DFT results

compound & symmetry & case & functional & remark & result \\
\hline
monoclinic hafnium(IV) oxide & P2$_1$/c, No. 14 & C-on-O substitution next to a Mg-on-Hf substitution, charge -1, spin 1/2, on the O site with 3 Hf at a mean 2.08 Å, about C1 symmetry, nucleus: Hf with 6 O at 2.08 to 2.31 Å and 1 C at 2.21 Å, 2.21 Å from the atom with the most spin & r2SCAN on HSE06 geometries & this charge is never the stable one; the isotropic part lacks core polarization & isotropic ¹⁷⁷Hf hyperfine coupling a 6.90 MHz; axial ¹⁷⁷Hf hyperfine coupling b (A∥ = a + 2b) 1.47 MHz \\
amorphous oxide of In and Ga in the atomic ratio 3:1 & - & In atom (bonded to 5 O; 3.77 Å from the defect) at an O vacancy with one H 3.2 Å away (charge -1; as H on metal; the missing O was bonded to 4 In; the metals nearest to the vacant site are In at 1.8 Å, In at 1.8 Å, In at 2.4 Å, In at 3.8 Å and In at 3.8 Å) & HSE06 on r2SCAN geometries & such values missed their lab check, which had only other elements; a learned potential made the glass; metals trap two of the electrons, and in HSE06 such forms are almost never as stable as charge +1 & quadrupole coupling C_Q of ¹¹⁵In 217 MHz \\
dissociation of adsorbed SiH$_2$I$_2$ into adsorbed SiHI$_2$ and H on the Si-terminated C54-TiSi$_2$(111) surface precovered with 3.7 N(CH$_3$)$_2$/nm² & - & lateral cell area: 1.36 nm² & rev-vdW-DF2 & this method missed its lab check on clean surfaces' barriers & energy of the transition state relative to the gas-phase reactant 0.57 eV \\
hexagonal MoS$_2$ (2H, P63/mmc) with 12.5% Zr occupancy of the Mo site (2.3×10²¹ Zr atoms/cm³) & - & bulk layered compound, periodic impurities in the neutral charge state, lattice vectors from r2SCAN+rVV10 before doping, SOC off & r2SCAN on r2SCAN+rVV10 geometries & not checked against measurements & shift on doping of the lowest level into which the conduction band edge splits 0.091 eV; spectral weight of the lowest level into which the conduction band edge splits 67 %; shift on doping of the second-lowest level into which the conduction band edge splits 0.201 eV; spectral weight of the second-lowest level into which the conduction band edge splits 18 % \\
bare (0001) surface of α-quartz SiO$_2$, closed by siloxane bridges & - & one impact of a neutral 25 eV Ar atom, normal incidence, impact line 1.66 Å from a top O atom and 1.59 Å from another O atom 0.2 Å below the top, slab at 0 K & DFT (r2SCAN) & not checked against measurements; a longer run might end differently; one trajectory, not a mean & lasting energy change (of the relaxed slab holding the Ar and whatever left it, at rest, over the untouched slab and the free projectile) 2.15 eV \\
ZrSi2 & Cmcm & B trapped at a vacancy of Si, the lowest of the inequivalent Si sites, B next to 2 Si & RPBE on rescaled r2SCAN geometries & not checked against measurements & binding energy of interstitial B to the vacancy (positive if they attract, without zero-point energy) 2.89 eV; binding energy of interstitial B to the vacancy (positive if they attract, with zero-point energy from r2SCAN) 2.89 eV \\
hydroxylated rutile SnO$_2$(110) with 4.7 terminal OH and 4.7 μ-OH per nm² & - & reaction O-InEt2* + H2O → O-InEt(OH)* + C2H6 (co-reactant's ligand exchange; following O-H* + InEt3 → O-InEt2* + C2H6; the grafted In is bonded to one O and one OH of the surface), lateral cell area of 1.29 nm² & r2SCAN+rVV10 & sensitive to the slab's thickness & zero-point correction to the activation barrier (from the adsorbed state) -0.15 eV; zero-point correction to the transition-state energy (relative to the separated reactants) -0.04 eV; zero-point correction to the adsorption energy before reaction 0.11 eV; zero-point correction to the reaction energy (from the separated reactants to the separated products) 0.08 eV \\
4H-SiC(0001) surface with every top-layer Si capped by one H, after 9.2 H per nm² are exchanged for I & - & A = 0.98 nm² per surface cell & r2SCAN+rVV10 & a rebuilt layer, which a real surface needn't reach; on the hexagonally stacked one of this polytype's two terraces & mean Bader charge before the modification (lifted surface Si bonded to 4 I of the added atoms) 2.87 e; mean Bader charge after the modification (lifted surface Si bonded to 4 I of the added atoms) 1.20 e \\
wurtzite gallium mononitride & - & S-on-N substitution next to a N monovacancy, M$_{tot}$ = 0 μ_B at q = +2, M$_{tot}$ = 1 μ_B at q = +1 & DD-r2SCAN & the pair isn't bound at some charges & transition level above valence band (+2/+1) 2.58 eV; transition level below conduction band (+2/+1) 1.11 eV \\
amorphous In-Ga-Zn oxide (In:Ga:Zn = 1:2:1) & - & O atom (of a hydroxyl; neighbours In at 2.20 Å (which has 5 O), In at 2.20 Å (6 O), Ga at 2.29 Å (5 O); H at 0.994 Å; 0.99 Å from the defect) at interstitial H (charge -1; as a hydroxyl; nearest metals In at 2.6 Å, In at 2.6 Å, Ga at 2.7 Å, Ga at 2.8 Å and Ga at 3.0 Å) & r2SCAN ΔSCF & a learned potential made the glass; metals trap two of the electrons, and in HSE06 such forms are almost never as stable as charge +1; includes a lasting rearrangement of the glass; without the cell's charged background, about 0.2 eV higher per unit of positive charge & core-level O 1s binding-energy shift (relative to its element's mean in the defect-free film) 0.82 eV \\
t-phase Hf$_{0.5}$Zr$_{0.5}$O$_2$ (space group P42/nmc) with 12.5 cation% La and 6.25 cation% Mo & - & unstressed, disorder represented by a single Hf$_{13}$Zr$_{13}$La$_4$Mo$_2$O$_{64}$ quasirandom cell & r2SCAN+rVV10 & the tetragonal cell is distorted, and is tetragonal only on average & mean Bader charge of La 2.16 e; mean Bader charge of Hf 2.72 e; mean Bader charge of Zr 2.69 e; mean Bader charge of Mo 2.84 e; mean Bader charge of O -1.32 e \\
monoclinic zirconium(IV) oxide & - & Co-on-Zr substitution, charge +1, spin 2, about C1 symmetry, nucleus: O with 1 Co at 2.08 Å and 3 Zr at 2.11 to 2.23 Å, 2.08 Å from the atom with the most spin & DD-PBE0 on HSE06 geometries & a lower, rearranged state exists; the ground state is unsure & isotropic ¹⁷O hyperfine coupling a -15.5 MHz; axial ¹⁷O hyperfine coupling b (A∥ = a + 2b) -4.54 MHz; quadrupole coupling eQVzz/h of ¹⁷O -2.16 MHz; net spin on the atom (in its Voronoi cell) 0.105 electrons \\
the reaction Cu(hfac)(cod)* → Cu(cyclo[CH2CH2CHCHCH2CHCHCH])(hfac)* + H* on Al-terminated θ-CuAl2(001) precovered with 21.9 Cu per nm² & - & 1.83 nm² cell, cod: 1,5-cyclooctadiene, hfac: hexafluoroacetylacetonate & rev-vdW-DF2 & this method missed its lab check on clean surfaces' barriers; the barrier may be far too high, as the path may not begin at the reactant's lowest pose; counts from the reactant's rearranged layer; the top may be too high, as its layer is in a higher form than the reactant's; the layer is metastable; it binds differently on the clean surface & energy of the transition state less that on the clean surface, both relative to the gas 0.83 eV \\
anatase titanium(IV) oxide & I4$_1$/amd, No. 141 & Cu-on-Ti substitution, M$_{tot}$ = 5 μ_B at q = +2, M$_{tot}$ = 4 μ_B at q = +1 & HISS & the same atoms are lower as another defect; a lower electronic state was found; such values missed their lab check & relaxation energy (charge +2, from the geometry of charge +1) 1.28 eV; Huang Rhys factor (charge +2, from the geometry of charge +1) 30; effective phonon energy (charge +2, along the +2/+1 configuration coordinate) 37 meV; relaxation energy (charge +1, from the geometry of charge +2) 1.05 eV; Huang Rhys factor (charge +1, from the geometry of charge +2) 24; effective phonon energy (charge +1, along the +2/+1 configuration coordinate) 38 meV \\
AlN (P63mc) at a doping level of 3.0×10²¹ cm⁻³ (6.25% substitution of Al by Sn) & - & neutral dopants arranged periodically, fixed undoped r2SCAN cell, without spin-orbit interaction & LAK on r2SCAN geometries & not checked against measurements & mean energy of the majority-spin Sn p level in the conduction band (above the valence band edge) 5.69 eV; bottom of the majority-spin Sn p level in the conduction band (above the valence band edge) 5.26 eV; top of the majority-spin Sn p level in the conduction band (above the valence band edge) 6.24 eV; filling of the majority-spin Sn p level in the conduction band 0.0 %; share on Sn of the majority-spin Sn p level in the conduction band 36 % \\
O-vacancy–2F complex near the interface of an orthorhombic HfO$_2$(100) layer on amorphous SiO$_2$ & - & orthorhombic HfO$_2$ side, distance to interface 1 = 0.7 Å & HISS & one site in one model; a lower state of another sort isn't counted; includes a wider rearrangement of the stack; not checked against measurements & passivation reaction energy (negative if exothermic) exchanging atoms with F2 molecules (Fermi level at mid-gap of orthorhombic HfO2) -7.10 eV; passivation reaction energy (negative if exothermic) from 2 HF, releasing H2 (Fermi level at mid-gap of orthorhombic HfO2) -1.02 eV \\